DFT results

## WO3 (space group P21/c), Re on W's site
DFT-r2SCAN results
Bader charge on Re for defect charge state q = +1: 3.17 e